ferroelectric orthorhombic HfO2, Si-for-Hf substitution next to a Si-for-Hf substitution (SiHf–SiHf), charge -2, C1 symmetry, local vibrational mode: the 4th highest of 7 | r2SCAN (remark: its lab check passed, but had no case like this) | harm. freq. 844 cm^-1 | harmonic LVM frequency (²⁸Si → ³⁰Si at both defect Si atoms) 835 cm^-1
a-SiO2 with 4.1 surface OH sites per nm², band of the Si-O stretch of O bonded to Hf and Si (mixed with the C-C stretch of CH3 bonded to C; the higher in wavenumber of 2 such; 2 modes per cell) at the reacting site after the step O-H* + (O)2Hf(NEtMe)2* → (O)3Hf(NEtMe)* + HNEtMe (earlier: Hf(NEtMe)4 binds at O-H and loses NEtMe as HNEtMe, then the grafted group loses NEtMe as HNEtMe to another O-H), cell area 1.5 nm² | rev-vdW-DF2 (remark: such values missed their lab check in r2SCAN+rVV10; one small patch, and a learned potential made the glass; the product may have lower forms) | intensity-weighted average harmonic wavenumber 1050 cm^-1